clean Si(001)-(2×1) under −1.5% biaxial strain, reaction Sn (adatom) + Si (top layer) → Sn (top layer) + Si (adatom) (an adatom's exchange into the top layer), 2.29 nm² cell
functional: rev-vdW-DF2//r²SCAN+rVV10
remark: not checked against measurements; a bare dimer is flat rather than buckled in some state; a spin crossing wasn't calculated; its electronic state is in doubt
reaction barrier, largest energy increase from a minimum to a saddle: 1.23 eV

α-cristobalite SiO2(101) with 4.9 single silanols per nm², etch step (*NH)SiF3 + HCl(g) → *NH2 + SiClF3(g) (HCl breaking the last Si-N back bond), 1.63 nm² cell
functional: RPBE//r²SCAN+rVV10
remark: r2SCAN+rVV10 missed its lab check on barriers; a higher saddle may lie on the way; the reference surface relaxed to a lower form; the saddle covers only a later part of the step
energy barrier from the adsorbed reactants to the transition state: -0.06 eV
ΔE‡ measured from the separated reactants: -0.07 eV
overall reaction barrier, taken as the greatest climb from any state to a later one on the energy profile including desorption: 0.00 eV

Br-terminated Ge(111) with one Br per top-layer Ge atom, etch step (*Ge)3GeBr + H2O(g) → (*Ge)2GeBr(OH) + *GeH (H2O breaking the Ge-Ge back bond), 1.25 nm² cell
functional: RPBE//r²SCAN+rVV10
remark: r2SCAN+rVV10 missed its lab check on barriers
intrinsic activation energy (relative to the adsorbed reactant): 3.09 eV
energy of the TS referenced to the separated reactants: 3.12 eV
reverse barrier: 1.13 eV
effective activation energy E_a,eff (largest uphill climb from any state to a later one): 3.12 eV

amorphous Si2N2O with 1.7 NH2, 3.4 OH and 3.4 NH per nm², etch step (*NH)2(*O)SiF + HF(g) + NH3(g) → (*NH)(*O)SiF2 + *NH2 + NH3(g) (HF breaking the Si-N back bond, with NH3 as the proton's relay), at the Si that starts bonded to F at 1.59, O at 1.64, N at 1.69 and N at 1.71 Å, whose 1.71 Å bond breaks, 1.18 nm² cell
functional: rev-vdW-DF2//r²SCAN+rVV10
remark: r2SCAN+rVV10 missed its lab check on barriers; a higher saddle may lie on the way; a proton is already shared or passed in the adsorbed state; its edge-sharing tetrahedra may be unusually reactive; one patch of a glass that a learned potential made; one site of one small amorphous model; the surface is metastable, as it has a lower form
energy barrier from the adsorbed reactants to the transition state: 0.69 eV

stepped Si(001)-(2×1) (rebonded SB steps, otherwise clean), reaction Br* + H* → HBr(g) (recombinative desorption) at the two atoms of the upper terrace's last dimer (Ge-Br and Ge-H), 4.73 nm² cell
functional: RPBE//r²SCAN+rVV10
remark: r2SCAN+rVV10 missed its lab check on barriers; a structure isn't fully relaxed; no saddle was found; the steps were kept buckled, though a level form with spins is lower in some methods
activation energy: 1.48 eV

fivefold site on the (100) surface of ScF3, ligand transfer F* + HCOOH → HCOO* + HF, which hands HCOO to a top Sc atom (originally bonded to 5 F), 1.62 nm² cell
functional: RPBE//r²SCAN+rVV10
remark: r2SCAN+rVV10 missed its lab check on barriers; a lower path may exist
intrinsic activation energy (relative to the adsorbed reactant): 1.93 eV
energy of the TS referenced to the separated reactants: 0.94 eV
activation energy of the reverse reaction, measured from the adsorbed products: 1.34 eV

(0001)-oriented beta-Si3N4 with surface concentrations of 6.0 NH2/nm2 and 6.0 NH/nm2, reaction N-H* + Si(NCO)4 → N-Si(NCO)3* + HNCO (first ligand exchange), 1.50 nm² cell
functional: HSE06-D3(BJ)//r²SCAN+rVV10 with a ωB97M-V cluster correction
remark: r2SCAN+rVV10 missed its lab check on barriers
E_a (from the adsorbed state): 0.21 eV
E(TS) − E(separated reactants): -0.51 eV
reverse-direction barrier height, max rise from a minimum to a saddle: 0.63 eV
overall barrier for reaction and desorption, taken as the largest uphill energy difference from any earlier to any later state: 0.51 eV

bare amorphous Al2O3, etch step SF4(g) → F (on 1 Al) + SF3 (on 1 O) (SF4 breaking its S-F bond), 1.11 nm² cell
functional: r²SCAN+rVV10
remark: not checked against measurements; no saddle was found; one patch of a glass that a learned potential made; the barrier from the intact adsorbed state is unknown
activation energy barrier with the start of the path taken as zero: 0.00 eV